Computed values

[DFT (r2SCAN)] TlCu(SeO4)(OH) [P2_1/m]: G-modulus = 14.7 GPa, modulus of elasticity = 38.3 GPa, Poisson ratio = 0.30, ρ = 5.75 g/cm^3, modulus of hydrostatic compression = 29.0 GPa, universal anisotropy index (5G_V/GR + KV/KR − 6) = 1.8
[r2SCAN+rVV10] Y8Ge3BiTe4 [R-3m]: real part ε1 of the complex permittivity for 633 nm light = 7.6, imaginary dielectric function ε2(633 nm) = 12
[DFT (r2SCAN)] FePdPt2 [R3m]: enthalpy of formation = -0.2 eV atom⁻¹
[r2SCAN+rVV10] BaSr2BiN [P4/mmm]: R at λ = 450 nm = 33 %, R at λ = 550 nm = 33 %, R at λ = 633 nm = 32 %, R at λ = 650 nm = 32 %
[DFT (r2SCAN)] Ca2Ga3 [Fdd2]: Vzz at the Ca nucleus = -0.57 ×10²¹ V/m², calcium electric field gradient (EFG) asymmetry parameter = 0.78, absolute value of eQV_zz/h at the calcium nucleus = 0.561 MHz, highest ν_NQR(Ca) = 0.112 MHz
[r2SCAN+rVV10] La6InSb2Te3 [C2/m]: volume = 35 Å3/atom
[DFT (r2SCAN)] Ca2PaN3 [Immm]: energy offset between the first and second valence bands = 0.18 eV
[r2SCAN+U] FeAs2O6 [C2/m]: mh* along b = 6.7 m_e, hole effective mass along a = 9.2 m_e
[DFT (r2SCAN)] Ca3Au3Ga [C2/m]: enthalpy of formation = -0.8 eV atom⁻¹
[DFT (r2SCAN)] Nb4W3Mo4 [C2/m]: Im ε_inter at ħω = 0.5 eV = 62, Im ε_inter at ħω = 0.75 eV = 42, Im ε_inter at ħω = 1 eV = 37, Im ε_inter at ħω = 1.25 eV = 35, Im ε_inter at ħω = 1.5 eV = 31, Im ε_inter at ħω = 2 eV = 25
[r2SCAN+rVV10] Tl2HfBr4F2 [C2/m]: electron effective mass along [010] = 0.60 m_e, electron effective mass at 18° from the a axis = 1.9 m_e, me* (18° from c*) = 3.1 m_e
[DFT (r2SCAN)] Y2CuO4 [Cmce]: mean atomic spin moment of copper including its induced spin density = 0.64 μ_B